First-principles data

| Compound | Space group | System | Method | Remark | Result | experimental value |
|---|---|---|---|---|---|---|
| sinoite (disilicon dinitride oxide) | - | (110) slab, 14.2 Å slab | RPBE | - | theoretical bandgap energy 3.69 eV | - |
| In₆Al₅GaP₁₀As₂ | P1 | - | PET-OMAD-S (machine-learned potential) | - | formation energy per atom -0.35 eV/atom | - |
| phenacite-type germanium(IV) nitride | - | (0001) slab, 7.7 Å slab | LDA | doubtful: it includes the strain energy of another functional's geometry | surface energy γ 2.31 J/m² | - |
| La₂BiO₂ | I4/mmm | neutral missing lanthanum atom, 25-atom supercell, referenced to the pure elements | PBE+D3(BJ) | doubtful: it includes the strain energy of another functional's geometry | formation energy E_f 7.87 eV | - |
| rutile titania | - | (001) slab, 7.4 Å slab | PBE | - | electron affinity 4.12 eV | TiO2 (rutile, P42/mnm): electron affinity = 4 eV (single crystal, derived from Au barrier height, assuming effective mass 9 m0, Au Schottky barrier) |
| rock-salt KCl | Fm-3m | (001) surface, 6.2 Å film | r2SCAN | - | electron affinity 0.76 eV | KCl (Fm-3m): electron affinity = 0.38 eV (single crystal, additively coloured crystal with K colloids, 300-450 C, assuming metal work function 2.2 eV, electronic conductivity temperature dependence) |
| cubic Ag2O | Pn-3m | Cl substituting for O, 1 in 8 | PBE | - | theoretical HOMO-LUMO energy gap ΔEHL 0.000 eV | - |
| B2 FeRh | Pm-3m | (110) surface, 12.8 Å film | PBE | - | near-EF spin polarization -73.03 %; largest local spin magnetic moment μ_spin 3.285 Bohr magnetons | - |
| Li₂HfO₃ (lithium metahafnate) | C2/c | (010) slab, 13.4 Å slab | rSCAN | - | IP 5.76 eV | - |
| Fe₃PtPdNi | Amm2 | ruthenium atom occupying an iron lattice site (next to 4 Fe, 2 Ni, 2 Pd and 4 Pt), 1 of 18 replaced | r2SCAN | doubtful: it includes the strain energy of another functional's geometry | substitutional energy 0.65 eV | - |
| Hf₃Si₃N₈ | Pm | - | PBEsol | - | crystallographic density Dx 6.533 g/cm^3; mean nearest-neighbour distance 1.819 Å; unit-cell parameter a 8.089 Å; unit-cell parameter b 3.145 Å; lattice parameter c 8.158 Å; cell angle beta (conventional cell) 116.3 degrees | - |
| ordered Sn₀.₃₇₅Si₀.₁₂₅Ge₀.₅ | P4̄3m | - | revPBE | doubtful: it includes the strain energy of another functional's geometry | formation energy per atom 0.08 eV/atom | - |